Simulation summary

We ran r2SCAN on perovskite CaPdH3 in Pm-3m and found that its Ca-3d N(EF) per eV per Ca atom is 0.20, its Pd-4d N(EF) per eV per Pd atom is 0.20 and its H-1s N(EF) per eV per H atom is 0.052.